DFT results

Nb at the Σ13 (31-40)[0001] symmetric tilt grain boundary in hcp Ru, one solute atom per 0.83 nm²; RPBE (remark: the same calculation in r2SCAN missed its lab check); minimum segregation energy over all sites, relative to a substitutional site in bulk Ru (negative if bound) -0.93 eV